Computed values

2×1-reconstructed (100) face of silicon with one hydrogen atom chemisorbed on every dimer atom, band of the C-N stretch of N bonded to C and Mo (mixed with the symmetric Mo-N stretch of N bonded to C and Mo; the highest in wavenumber of 3 such; one mode per cell) at the reacting site after the step Si-H* + Mo(NtBu)2(NMe2)2 → Si-Mo(NtBu)2(NMe2)* + HNMe2, 1.2 nm² cell | rev-vdW-DF2 (remark: the product may have lower forms) | bond length averaged over the stretching bonds: 1.451 Å
zinc blende SiGe, Nb incorporated on the Si sublattice (Nb_Si), an ordered alloy, in its lowest form at each charge | DFT-r2SCAN (remark: not checked against measurements) | elastic dipole P at charge -1, Fermi level at the valence band maximum, with Pij = P δij (positive for expansion of the host): 5.9 eV
bixbyite Y2O3, O-Zr pair (O_i–Zr_Y), charge 0, spin 1/2, on the Y site with 6 O at a mean 2.28 Å, about C1 symmetry, nucleus: Y with 6 O at 2.25 to 2.30 Å, 4.15 Å from the atom with the most spin | DD-PBE0 on HSE06 geometries (remark: this charge is never the stable one) | spin density integrated over the atom's Voronoi cell: 0.004 electrons
HfZrO4 (Pc, no. 7), vacancy-Sc pair (V_O–Sc_Hf), on the O site with 2 Hf + 1 Zr neighbours at a mean 2.11 Å, net spin 1 μB at charge -2 and 0 μB at charge -3, in a metastable form at charge -2 | DFT-r2SCAN (remark: the pair isn't bound at some charges; the host also self-traps holes; such values missed their lab check) | free-to-bound emission linewidth at 0 K (hole capture in charge state -3): 0.42 eV
otherwise uncovered (10-10) surface of GaN, reaction B(C2H5)3(g) + NH2* → NH(B(C2H5)2)* + C2H6(g) (exchange with a surface group; the two bonds swap partners) at a surface Ga atom, a neighbouring N bears H, 1.32 nm² cell | transition-state theory on rev-vdW-DF2//r²SCAN+rVV10 (remark: not checked against measurements) | lg(k/s⁻¹), intermediate → TS, at 700 °C: 7.7 | lg(k/s⁻¹), intermediate → TS, at 900 °C: 8.6 | lg(k/s⁻¹), intermediate → TS, at 1100 °C: 9.3
hexagonal La2O3, Ti incorporated on the La sublattice (Ti_La), charge +2, spin 1/2, about Cs symmetry, nucleus: La with 7 O at 2.31 to 2.69 Å, 2.67 Å from the atom with the most spin | DD-PBE0 on HSE06 geometries | spin density integrated over the atom's Voronoi cell: 0.012 electrons
bare (111)-oriented nickel surface, O atom (in ClMoO2; bonded to Mo, and to Ni of the surface; one of 2 alike) of the adsorbed product of the step MoO2Cl2 → MoO2Cl* + Cl*, coverage 1.20 per nm² | RPBE ΔSCF on r²SCAN+rVV10 geometries (remark: its lab check passed, but had no case like this; the product may have lower forms) | O 1s core-level binding energy relative to EF (calibrated against one experimental peak): 530.05 eV
amorphous mixed oxide of indium, gallium and zinc in the atomic proportions 1:4:1, O atom (bonded to 1 In and 2 Ga; to 2 Ga and 1 Zn without the defect; 2.51 Å from the defect) at an O vacancy (charge +2; the missing O was bonded to 1 In and 2 Ga; nearest metals Ga at 2.1 Å, In at 2.1 Å, Ga at 2.6 Å, Ga at 3.0 Å and In at 3.5 Å) | LAK on r²SCAN geometries (remark: such values missed their lab check; a learned potential made the glass) | ¹⁷O C_Q: -3.85 MHz
C (Fd-3m, no. 227), Ni at a substitutional site (Ni_C), charge +1, spin 1/2, about C2v symmetry, nucleus: C with 4 C at 1.51 to 1.55 Å, 2.62 Å from the atom with the most spin, mean of 4 alike | DFT-HSE06 | ¹³C isotropic hyperfine parameter a_iso: 5.56 MHz | ¹³C anisotropic hyperfine parameter b (A∥ = a + 2b): 1.29 MHz | spin density integrated over the atom's Voronoi cell: 0.008 electrons | l = 0 projected spin population in the atom's PAW sphere: 0.001 electrons | spin-up minus spin-down p occupation in the atom's PAW sphere: 0.005 electrons
amorphous mixed oxide of indium, gallium and zinc in the atomic proportions 4:2:3, O atom (bonded to 3 In and 1 Zn; 3.39 Å from the defect) at an O vacancy with one H 3.5 Å away (charge -1; as H on metal; the missing O was bonded to 3 In and 1 Zn; the metals nearest to the vacant site are In at 1.9 Å, In at 2.2 Å, In at 2.2 Å, In at 2.4 Å and Zn at 2.9 Å) | HSE06 on r²SCAN geometries (remark: such values missed their lab check; a learned potential made the glass; it may ionize in a larger cell; metals trap two of the electrons, and in HSE06 such forms are almost never as stable as charge +1) | ¹⁷O C_Q: 0.79 MHz
cleavage by aqueous H3PO4 of the Si-O bond of the SiF2-O unit in cyclic SiF2O(SiH2O) (a model cluster for strained SiO2), 3 further explicit waters, etchant at 1 mol/L, associative path | ωB97M-V/SMD//B3LYP-D4 (remark: this method missed its lab check) | ΔE_elec(separated reactants → TS4, H transfer): -86.1 kJ/mol | E(adduct INT4) − E(separated reactants): -91.4 kJ/mol | TS5 electronic energy for the Si–O scission step referenced to the reactants at infinite separation: -87.5 kJ/mol | Eel(product complex) − Eel(separated reactants): -151.9 kJ/mol
amorphous SiO2 on the (001) surface of β-Ga2O3, model's 56 O atoms bonded to three Ga in the β-Ga2O3 in a stack | PBEsol on HSE06 geometries (remark: atoms' shifts narrowly missed their lab check; one small model of the interface) | mean initial-state O 1s binding-energy shift (relative to the mean line inside the β-Ga2O3): -0.16 eV | lowest initial-state O 1s binding-energy shift (relative to the mean line inside the β-Ga2O3): -0.97 eV | highest initial-state O 1s binding-energy shift (relative to the mean line inside the β-Ga2O3): 0.37 eV
ZrF4 + SiCl4 → ZrClF3 + SiCl3F (gas-phase ligand exchange) | PBE0-D3(BJ)//ωB97X-D3(BJ) (remark: not checked against measurements) | H(products) − H(reactants) at 298 K: -25.7 kJ/mol
cubic SrTiO3, Re incorporated on the Ti sublattice (Re_Ti), with the pure elements as reservoirs | rev-vdW-DF2 with HSE06 band edges (remark: not checked against measurements) | formation energy (EF = Eg/2): 3.21 eV | lowest-formation-energy charge state at midgap: 3 e
uncoated RuAl(110) substrate, ordered monolayer of the thiol C2H6S (R-SH → RS* + ½ H2, R = ethyl) | r²SCAN+rVV10 on rev-vdW-DF2 geometries (remark: this kind of calculation missed its lab check; r2SCAN+rVV10's magnetism here may be an artefact) | coverage Γ of lowest E per molecule (tested at 3.19, 3.99 and 5.32): 3.99 molecules/nm²
second intermediate in the aqueous cleavage of the Si-Si bond of SiH(OH)-Si on an edge of a ten-atom cage cut from silicon and capped with H, as on a (100) face (a cluster model of silicon) by NH2O⁻, 3 further explicit waters, etchant at 1 mol/L, associative path; at this point: with the bond broken and a new group on the center | ωB97M-V/SMD//B3LYP-D4 | intrinsic atomic orbital (IAO) charge on the Si center: 1.22 e | charge of the departing Si atom in the intrinsic atomic orbital basis: -0.41 e
amorphous mixed oxide of indium, gallium and zinc in the atomic proportions 1:1:4, O atom (bonded to 1 In and 3 Zn; 3.01 Å from the defect) at interstitial H (charge -1; as H on metal; nearest metals Zn at 1.6 Å, Zn at 1.7 Å, In at 2.9 Å, In at 2.9 Å and Zn at 3.0 Å) | LAK on r²SCAN geometries (remark: such values missed their lab check; a learned potential made the glass; usually not the lowest form at this charge) | ¹⁷O C_Q: -1.94 MHz
CH3OH* dissociation into CH3* and OH* on Mo(321) with 2.7 preadsorbed CH2CHCH2 per nm², 1.11 nm² cell | harmonic transition-state theory on rev-vdW-DF2 (remark: this method missed its lab check on clean surfaces' barriers; a structure isn't fully relaxed; any barrier to entering the layer is left out) | common logarithm of the reaction probability per surface collision from the gas phase at 300 °C, layer blocking not included: -2.1
β-Ga2O3 (C2/m, no. 12), Mg-F pair (Mg_Ga–F_O), charge +1, spin 1/2, on the O site with 3 Ga at a mean 1.91 Å and the Ga site with 6 O at a mean 2.00 Å, about C1 symmetry, nucleus: Ga with 4 O at 1.80 to 1.92 Å, 1.92 Å from the atom with the most spin | DD-PBE0 on HSE06 geometries (remark: the isotropic part lacks core polarization) | Fermi contact term for ⁶⁹Ga: -75.7 MHz | ⁶⁹Ga anisotropic hyperfine parameter b (A∥ = a + 2b): 2.25 MHz
wurtzite ZnO (P63mc), Pd on Zn's site, charge +1, 3 unpaired electrons, no free-carrier scattering, 1e20 defects/cm³ | PBEsol (partly with r²SCAN force constants) + T-matrix and Boltzmann transport (remark: the same calculation in r2SCAN missed its lab check on dopants that give free carriers; leaves out scattering by the defect's spin or reorientation; the longest shear waves are probably too slow) | avg. phonon-defect scattering rate (ΔM only, f = 0.5 THz): 0.0051 ns⁻¹ | avg. phonon-defect scattering rate (ΔM only, f = 1 THz): 0.087 ns⁻¹
the gas-phase silylation IrCl(CO)3 + Si2Cl6 → Ir(SiCl3)(CO)3 + SiCl4 | transition-state theory with Eckart tunneling on PBE0-D3(BJ)//ωB97X-D3(BJ) (remark: not checked against measurements) | common logarithm of the high-pressure limiting rate coefficient in cm³ molecule⁻¹ s⁻¹ at 100 °C: -30.4 | common logarithm of the high-pressure limiting rate coefficient in cm³ molecule⁻¹ s⁻¹ at 200 °C: -27.3 | common logarithm of the high-pressure limiting rate coefficient in cm³ molecule⁻¹ s⁻¹ at 300 °C: -25.3 | common logarithm of the high-pressure limiting rate coefficient in cm³ molecule⁻¹ s⁻¹ at 400 °C: -23.8
bare In0.5Ga0.5As (110) substrate, O atom (in OH; bonded to H, and to As of the surface; donating an H bond to O) of reacted H2O2 (split into OH (on As) and OH (on Ga)), coverage 0.69 per nm² | PBEsol ΔSCF on r²SCAN+rVV10 geometries (remark: its lab check passed, but had no case like this; the alloy is an ordered stand-in; other products may be lower) | BE(O 1s) relative to E_vac of the surface prior to adsorption (single-line experimental calibration): 535.61 eV
ZrC (Fm-3m, no. 225), Sn diffusing by the vacancy mechanism, on C's site, paired with a vacancy of C | RPBE on r²SCAN geometries (remark: not checked against measurements; activation energies built on it missed their lab check) | activation energy for migration in three dimensions: 2.89 eV | E_saddle,max (solute hops) − E_min (solute–vacancy pair): 2.23 eV
reaction AlH(Cp)* → Al(Cp)* + H* on Al-terminated Ni2Al3(10-11) | rev-vdW-DF2 (remark: this method missed its lab check) | intrinsic activation energy of the surface step, from the adsorbed reactant: 0.24 eV
monoclinic HfO2 (P21/c), Ti on Hf's site next to interstitial N, charge 0, spin 1/2, about C1 symmetry, nucleus: O with 3 Hf at 2.05 to 2.09 Å, 3.17 Å from the atom with the most spin | DFT-HSE06 (remark: this charge is never the stable one) | ¹⁷O A-tensor eigenvalue of smallest magnitude: -3.55 MHz | ¹⁷O A-tensor eigenvalue of intermediate magnitude: -3.83 MHz | ¹⁷O principal hyperfine coupling constant (largest in magnitude): -17.4 MHz | core correction A1c to the ¹⁷O Fermi-contact hyperfine coupling: 3.62 MHz
rutile SnO2 (P42/mnm), Ir on Sn's site, charge +2, spin 1/2, about D2h symmetry, nucleus: O with 1 Ir at 1.95 Å and 2 Sn at 2.11 to 2.16 Å, 1.95 Å from the atom with the most spin, mean of 4 alike | r²SCAN on HSE06 geometries | CQ(¹⁷O): -4.75 MHz | spin density integrated over the atom's Voronoi cell: 0.095 electrons
TiO2(001) (anatase, hydroxylated, terminal OH at 4.7 nm⁻²), surface O atom (bonded to Ti, and to Ti of the adsorbate; 0.4 Å above the adsorbate-free surface's top heavy atom) beside the adsorbed product of the step O-TiBr3* + H2O → O-TiBr2(OH)* + HBr (earlier: TiBr4 binds at O-H and loses Br as HBr), coverage 0.78 per nm² | r²SCAN+rVV10 (remark: the real surface's full reconstruction is left out; the product may have lower forms) | bond distance R(O–Ti): 1.85 Å | distance from surface O to the bonded Ti atom of the adsorbate: 1.80 Å
GaAs, vacancy-Se pair (V_Ga–Se_As), charge -1, spin 1/2, about Cs symmetry, nucleus: As with 4 Ga at 2.45 to 2.47 Å, 4.15 Å from the atom with the most spin, mean of 2 alike | PBEsol on HSE06 geometries (remark: probably depends on the cell's size; rough, as it's sensitive to the k-mesh) | ⁷⁵As NQCC: -5.37 MHz
(101) face of alpha-cristobalite SiO2 carrying 4.9 hydroxyls per square nanometre as single silanols, S atom (in C2H7NSSb; bonded to H and Sb) of the adsorbed product of the step O-Sb(NMe2)2* + H2S → O-Sb(NMe2)(SH)* + HNMe2 (earlier: Sb(NMe2)3 binds at O-H and loses NMe2 as HNMe2), coverage 0.61 per nm² | HSE06 ΔSCF on r²SCAN+rVV10 geometries (remark: its lab check passed, but had no case like this; the product may have lower forms; less sure, as electrons probably drifted into a level that the hole pulls down) | BE(S 2p3/2) relative to E_vac of the surface prior to adsorption (single-line experimental calibration): 168.51 eV
MoSe2 multilayer of 5 layers stacked AbA CaC AbA BcB CaC, sites lettered from the bottom, anions in capitals | HSE06 on r²SCAN+rVV10 geometries (remark: not checked against measurements) | site-averaged electrostatic potential difference φ_2 − φ_1 (layers indexed bottom to top): 53.2 mV | site-averaged electrostatic potential difference φ_3 − φ_2 (layers indexed bottom to top): -46.6 mV | site-averaged electrostatic potential difference φ_4 − φ_3 (layers indexed bottom to top): -48.3 mV | site-averaged electrostatic potential difference φ_5 − φ_4 (layers indexed bottom to top): -54.6 mV
amorphous oxide of In and Zn in the atomic ratio 1:5, Zn atom (bonded to 4 O at 1.98 to 2.04 Å), defect-free, quenched sample 6 | DFT-r2SCAN (remark: such values missed their lab check; a learned potential made the glass) | QCC C_Q for Zn-67: 15.2 MHz | quadrupolar asymmetry: 0.82
ferroelectric LiNbO3 (R3c), Ir on Nb's site | DFT-r2SCAN (remark: the spin is unsure) | unpaired electron count at charge -2: 0.0 | local magnetic moment on the Ir atom in charge state +3, within its PAW sphere: 0.45 μ_B | local magnetic moment on the Ir atom in charge state +2, within its PAW sphere: 0.96 μ_B | local magnetic moment on the Ir atom in charge state +1, within its PAW sphere: 1.49 μ_B | local magnetic moment on the Ir atom in charge state 0, within its PAW sphere: 1.12 μ_B | local magnetic moment on the Ir atom in charge state -1, within its PAW sphere: 0.63 μ_B